{"compound": "Hf2Zn", "space_group": "I4/mmm", "method": "GGA-PBEsol", "remark": "doubtful", "length of lattice vector c [Å]": 11.20, "observed": "a = 3.25, c = 11.21 Å (MoSi2 type)"}
{"compound": "rhombohedral BaNi2O8P2", "space_group": "R-3, no. 148", "system": "under biaxial strain of +1.5% in the (10-10) plane", "method": "GGA-PBEsol", "length of lattice vector c [Å]": 23.59, "mass density [g/cc]": 4.742, "mean distance to the closest neighbouring atom [Å]": 1.724, "shortest center-to-vertex distance in the O coordination polyhedron [Å]": 1.528, "maximum distance from O to its first-shell neighbors [Å]": 1.569, "strain component in the direction normal to (10-10) [%]": -0.892, "observed": "unstrained BaNi2O8P2 (R-3): a = 4.81, c = 23.22 Å (4.2 K)"}
{"compound": "trigonal AlAs2Ga2Sb", "space_group": "P3m1, no. 156", "system": "under biaxial strain of +1% in the (10-10) plane", "method": "GGA-PBEsol", "length of lattice vector c [Å]": 10.20, "mass density [g/cc]": 4.840, "mean distance to the closest neighbouring atom [Å]": 2.495, "shortest center-to-vertex distance in the As coordination polyhedron [Å]": 2.458, "maximum distance from As to its first-shell neighbors [Å]": 2.511, "strain component in the direction normal to (10-10) [%]": -0.664}
{"compound": "Sr2TiNbO6", "space_group": "I4/m", "system": "-1% uniaxial strain along [100]", "method": "r²SCAN", "length of lattice vector c [Å]": 7.995, "mass density [g/cc]": 5.476, "mean distance to the closest neighbouring atom [Å]": 2.120, "shortest center-to-vertex distance in the Sr coordination polyhedron [Å]": 2.671, "maximum distance from Sr to its first-shell neighbors [Å]": 2.959, "average strain perpendicular to the loading direction [%]": 0.259}